Calculated properties

## polar orthorhombic (Pca21) Hf<sub>0.5</sub>Zr<sub>0.5</sub>O<sub>2</sub> with Sc on 6.25% of the cation sites and compensating vacancies on 1.56% of the O sites, uniform cation-plane-crossing switching path through Pbcm (oxygen crosses), (001) film, ε<sub>biax</sub> = +1%, one quasirandom Hf<sub>15</sub>Zr<sub>15</sub>Sc<sub>2</sub>O<sub>63</sub> cell
r2SCAN+rVV10 results
average relative displacement of anions and cations on polarization reversal: 0.713 Å
anion effective charge Z<sub>eff</sub> averaged over its displacement: -2.05 e

## Ir(111), with a quarter layer of O in fcc hollows (2×2), after adsorbing 11.8 Cl per nm², reaction HCl(g) → Cl(surface) + 1/2 H2(g), in-plane supercell area: 1.02 nm2
rev-vdW-DF2//r2SCAN+rVV10 results
remark: r2SCAN+rVV10 missed its lab check; a rebuilt layer, which a real surface needn't reach; r2SCAN+rVV10's magnetism here may be an artefact
mean energy change of the reaction on going from zero to this coverage: -0.12 eV

## Li2PtIn (F-43m)
r2SCAN+SOC + Boltzmann transport results
remark: the same calculation in r2SCAN missed its lab check
resistivity due to electron-phonon scattering at 295 K: 9.42 μΩ cm
resistivity due to electron-phonon scattering at 373 K: 12.1 μΩ cm
resistivity due to electron-phonon scattering at 673 K: 22.4 μΩ cm

## wet chemical oxidation of the Ge-Si bond in SiGe (cluster model GeH<sub>2</sub>(SiH<sub>3</sub>)-SiH<sub>3</sub>) by HO<sub>2</sub>⁻ in water, 3 additional explicit water molecules, 1 M etchant, stepwise oxidation
PBE0-D3(BJ)/SMD//B3LYP-D4 results
remark: this method missed its lab check; the change with temperature is unreliable; ωB97M-V's barriers for Ge and SiGe are far above those from measured etch rates
log10 of the pseudo-first-order Eyring rate constant per bond in s⁻¹ at 80 °C and 1 mol/L etchant: 6.0

## reactant complex of the gas-phase abstraction Cu(iPr-amd) + H → Cu(CH3CH(CH2)NC(CH3)NCH(CH3)CH3) + H2, doublet; iPr-amd: N,N'-diisopropylacetamidinate
ωB97M-V//ωB97X-D3(BJ) results
remark: not checked against measurements
H<sub>rel</sub> (298 K, separated reactants as zero): -183.1 kJ/mol

## HfN (Fm-3m), vacancy-assisted nickel migration, occupying the N lattice site, associated with a missing N atom
r²SCAN results
Bader charge on Ni in the most stable configuration: -1.99 e
m_Ni, lowest-energy state: 0.0 μ_B
relaxation volume Ω<sub>rel</sub> of the lowest-energy state: 9.7 Å³
shortest Ni–Hf interatomic distance in the most stable configuration: 2.35 Å

## isolated neutral F–Nb atom pair, zero of energy at infinitely separated atoms, lowest electronic state obtained
scalar-relativistic ωB97M-V results
remark: not checked against measurements
E<sub>int</sub> at R = 1.1 Å: 25.17 eV
E<sub>int</sub> at R = 1.2 Å: 12.84 eV
E<sub>int</sub> at R = 1.3 Å: 4.975 eV
E<sub>int</sub> at R = 1.4 Å: 0.060 eV
E<sub>int</sub> at R = 1.5 Å: -2.865 eV
E<sub>int</sub> at R = 1.6 Å: -4.468 eV

## monoclinic ZrO<sub>2</sub>(-111), hydroxylated (4.5 bridging OH per nm²), reaction O-H* + Hf(OtBu)4 → O-Hf(OtBu)3* + tBuOH (Hf(OtBu)4 = tetrakis(tert-butoxo)hafnium), A = 1.33 nm², P = 10 Pa
transition-state theory on optB88-vdW//r2SCAN+rVV10 results
remark: r2SCAN+rVV10 missed its lab check on sticking probabilities; includes a rearrangement of the surface
activation energy for reaction out of the adsorbed state from the Arrhenius equation at 250 °C: 0.35 eV
lg(k/s⁻¹) for the reaction starting from the adsorbed state, 250 °C: 10.2

## decomposition of surface-bound OCHNCHC(O)O to surface-bound OCHNCHCO and oxygen adatom on Cu(111)
rev-vdW-DF2 results
remark: not checked against measurements
reaction energy E<sub>rxn</sub>, non-interacting separate adsorbates: 0.71 eV

## OH-terminated amorphous HfO<sub>2</sub> (6.7 OH nm⁻²), methanesulfonic acid adsorbed, A = 1.19 nm², P = 10 Pa
transition-state theory on rev-vdW-DF2//r2SCAN+rVV10 results
remark: not checked against measurements; one patch of a glass that a learned potential made
log10 of the equilibrium fractional coverage by the intact molecule at 250 °C, ignoring reactions: -4.0

## LaOs<sub>4</sub>B<sub>4</sub> (P4<sub>2</sub>/n), after r2SCAN structural relaxation
PBEsol + Boltzmann transport with a constant relaxation time results
remark: the same calculation in r2SCAN missed its lab check on Hall coefficients for a constant mean free path
weak-field ordinary Hall coefficient at 295 K with the magnetic field along the a axis: 5.46 ×10⁻¹⁰ m³/C
ordinary weak-field Hall coefficient at 295 K with the field along the c axis (negative for electron-like carriers): 2.39 ×10⁻¹⁰ m³/C
orientationally averaged weak-field ordinary Hall coefficient at 295 K: 4.44 ×10⁻¹⁰ m³/C

## MgZn2-type ScOs<sub>2</sub>
PBEsol + Boltzmann transport results
remark: the same calculation in r2SCAN missed its lab check; the mean free path is too short for Boltzmann transport to be reliable
electron-phonon resistivity at 295 K along [100]: 87.5 μΩ cm
electrical resistivity due to phonon scattering at 295 K, current along c: 30.9 μΩ cm
directionally averaged electron-phonon resistivity at 295 K: 54.4 μΩ cm

## gas-phase reaction between WO<sub>2</sub>Cl<sub>2</sub> and CH<sub>3</sub>OH yielding the addition product WO(CH<sub>3</sub>O)(OH)Cl<sub>2</sub>
r2SCAN-D4//ωB97X-D3(BJ) results
remark: not checked against measurements
enthalpy change from reactants to products at 298 K: -76.8 kJ/mol

## Si<sub>2</sub>N<sub>2</sub>O in the amorphous state, one H2 molecule, site of lowest insertion energy in one supercell, nearest atom of the unperturbed glass 2.44 Å from its center, tightest contact H–O 2.21 Å
PBE0-D3(BJ) on r2SCAN+rVV10 geometries results
remark: not checked against measurements; a learned potential made the glass
binding energy of the dissolved species in the host (free gas as zero, negative if bound): -0.04 eV

## gaseous C5F12, name: perfluoropentane
ωB97M-V without VV10//ωB97X-D3(BJ) results
μ: 0.09 D
isotropic static electronic polarizability: 10.8 Å³

## an O vacancy holding two H in amorphous In-Ga oxide (In:Ga = 3:1), mean over sites
HSE06 (relaxed in HSE06) results
remark: a learned potential made the glass; not checked against measurements; in r2SCAN it would probably ionise first at some sites; a larger cell would probably lower r2SCAN's barrier at most sites
minimum elementary-step reaction barrier from two metal-coordinated H to one metal-coordinated H plus a hydroxyl (defect charge 0): 1.18 eV